| Crystal | Symmetry | Case | Theory | Remark | Conduction-band effective mass [m_e] |
|---|---|---|---|---|---|
| Tl2TeCl2Br4 | C2/m | - | r2SCAN meta-GGA | - | 0.54 |
| Bi2O2BrI | P4mm | sheet, 2 layers | r2SCAN meta-GGA | - | 0.23 |
| GaBiTe2 | R-3m | - | TASK | - | 0.05 |
| tetragonal Bi1 Mg1 Rb1 | P4/nmm, no. 129 | - | r2SCAN meta-GGA | - | 0.10 |
| WMoTe4 | Cmm2 | sheet, 1 layer | rVV10 | - | 0.44 |
| monoclinic N2 S1 Se2 Y4 | C2/m, no. 12 | - | AK13 | doubtful | 1.35 |
| monoclinic Ge1 S1 Se9 Sn4 | Cm, no. 8 | - | HSE06+D3(BJ) | - | 0.41 |
| rhombohedral P2 S6 Ti1 | R3, no. 146 | - | HSE06+D3 | - | 1.51 |